Y₂Ga₂Ge₂N (I4/mmm), 2.5 GPa; r2SCAN-L; calculated Eg: 0.00 eV
LaW₂SiGeC (P4mm); DFT (PBEsol); formation energy per atom: -0.42 eV atom⁻¹
W₂Mo₂NbCrC₆ (Cm), -1.2% (001) biaxial strain; TASK; electronic density of states near the Fermi level (within about 0.4 eV): 0.312 states/eV per atom
Sr2CoAl (R3m); PET-OMat-S (machine-learned potential); K0: 30 GPa
Cs2CdF4 (I4/mmm); MACE-MPA-0 (machine-learned potential); VRH shear modulus G: 12.46 GPa; polycrystalline Young's modulus (Hill): 32.80 GPa; C11: 56.56 GPa; C12: 16.71 GPa; C13: 18.57 GPa; C33: 47.08 GPa
AlB₂ (P6/mmm), +1% [112̄0] uniaxial strain; DFT (r2SCAN); density: 3.154 g/cm^3; average nearest-neighbor distance: 1.944 Å; longest Al bond length in the first coordination shell: 2.388 Å; vs observed: unstrained AlB2 (P6/mmm): density 3.16 g/cm³
LuCu₄Al₈ (I4/mmm); r2SCAN-L (remark: doubtful: it includes the strain energy of another functional's geometry); formation energy per atom: -0.30 eV atom⁻¹
Cs₄Ag₂PBi (Amm2); r2SCAN+rVV10; average electron effective mass: 0.42 mₑ